Simulation summary

| Crystal | Symmetry | Case | Method | Remark | Total mass-weighted distortion ΔQ (+3/+2) [amu^½ Å] | Maximum atomic displacement between charge states +3 and +2 [Å] |
|---|---|---|---|---|---|---|
| quartz (silica) | P3221 | Sn–S defect pair (SnSi–SO), total magnetic moment 1 μB for q = +3 and 0 μB for q = +2, metastable configuration at q = +3 | r2SCAN | it has rearranged away from the named sites; one charge is never the lowest (negative U); an unsure charge correction; one charge would lose its carrier to a band | 3.80 | 0.32 |